| Crystal | System | Method | Remark | ⁶⁹Ga nuclear quadrupole coupling eQV_zz/h [MHz] | Site spin magnetisation (Voronoi-cell integration) [electrons] |
|---|---|---|---|---|---|
| wurtzite GaN | substitutional Mn on the Ga site paired with an interstitial F atom, charge +1, spin 1, about Cs symmetry, nucleus: Ga with 4 N at 1.92 to 1.97 Å, 3.22 Å from the atom with the most spin, mean of 2 alike | PBEsol on HSE06 geometries | may be spin-contaminated | 15.5 | 0.006 |